{"formula": "Y₆FeTe₂", "sg": "P6̄2m", "xc": "PBEsol+DMFT", "largest local d moment surviving at long times in the paramagnet [μ_B]": 0.875, "highest instantaneous on-site magnetic moment of the d electrons [μ_B]": 2.053}
{"formula": "Ba₂ZrRuO₆", "sg": "Fm3̄m", "case": "neutral missing Ba atom, 30 atoms per supercell", "xc": "PBEsol+DMFT", "largest local d moment surviving at long times in the paramagnet [μ_B]": 2.427, "highest instantaneous on-site magnetic moment of the d electrons [μ_B]": 2.731}